NZr in Fm-3m, external pressure of 9 GPa by WC -> calculated VBM–CBM gap 0.00 eV; vs experimental value: NZr (NaCl type, Fm-3m) at ambient pressure: band gap = 0 eV (a metal, no gap)
B2BaO6Zr in R-3, (0001) plane strained biaxially by -1% by GGA-PBEsol -> average electron effective mass 1.56 m_e
ordered Ta0.5Nb0.5C in P-6m2 by PET-OMat-S (machine-learned potential) -> lowest optical-branch frequency at the BZ center (negative for an imaginary mode) 86.45 cm-1
Janus SSeSn by PBE+D3(BJ) (remark: without LO-TO splitting) -> highest optical phonon frequency at Γ 307 cm-1
HfO6Sr2Ti in P4/mmm by GGA-PBE -> volume per atom 13.3 Å³ per atom
Nb2O9Sr4 in P-3m1 by SCAN -> calculated VBM–CBM gap 3.48 eV
ordered Si1.5Ge0.5C in P3m1, external pressure of 15 GPa by GFN1-xTB (tight binding) -> volume per atom 13.4 Å³ per atom
Li2O6TeZr in R3, (0001) plane strained biaxially by -0.8% by LDA+SOC -> calculated smallest valence-to-conduction band gap at the same k-point 3.568 eV